Hg3ZnSe2STe in Cm
functional: Stillinger-Weber (force field)
volume per atom: 27.3 Å^3/atom

MgAu2SnTe4 in I-4
functional: HSE06 hybrid DFT
theoretical smallest valence-to-conduction band gap at the same k-point: 0.340 eV
m_h* (harmonic average over directions): 0.110 m₀